crystal  symmetry  theory  result
PbMg$_{2}$O$_{4}$  Imma  DD-r²SCANH with spin-orbit coupling  calculated energy band gap 3.59 eV
SrCu$_{2}$O$_{2}$ (100) [I4$_{1}$/amd] on a MnTiO$_{3}$ (01$\bar{1}$2) [R$\bar{3}$] substrate  -  r²SCAN+rVV10  work of separation per unit area 1.79 J m-2; d$_{min}$ (film–substrate) 1.86 Å; potential step due to the interface dipole -1.16 eV